First-principles data

Task: estimate the DD-PBE0 on HSE06 geometries result for technetium substituting for silicon (Tc_Si) in zinc-blende GeSi (F-43m) (an ordered alloy, charge 0, spin 1/2, about D2d symmetry, nucleus: Tc with 4 Ge at 2.42 to 2.43 Å, part of the defect and with the most spin) (remark: transition-metal guests' couplings missed their lab check; the orbital term is left out, and may be large).
Answer: isotropic ⁹⁹Tc hyperfine coupling a -145 MHz and technetium-99 anisotropic hyperfine coupling b (A∥ = a + 2b) 94.2 MHz

Q: What does r2SCAN on HSE06 geometries give for technetium substituting for titanium (Tc_Ti) in tetragonal strontium titanate (charge -1, spin 1, about C2h symmetry, nucleus: Tc with 6 O at 1.98 to 2.02 Å, part of the defect and with the most spin) (remark: transition-metal guests' couplings missed their lab check; some of the distortion may be the host's own; the orbital term is left out, and may be large)?
A: The isotropic ⁹⁹Tc hyperfine coupling a is -378 MHz and the technetium-99 anisotropic hyperfine coupling b (A∥ = a + 2b) is 31.5 MHz.

Q: What does HSE06 give for technetium substituting for titanium (Tc_Ti) in rutile titanium dioxide (charge -1, spin 1, about D2h symmetry, nucleus: Tc with 6 O at 2.00 to 2.05 Å, part of the defect and with the most spin) (remark: transition-metal guests' couplings missed their lab check; the orbital term is left out, and may be large)?
A: The isotropic ⁹⁹Tc hyperfine coupling a is -383 MHz and the technetium-99 anisotropic hyperfine coupling b (A∥ = a + 2b) is 59.4 MHz.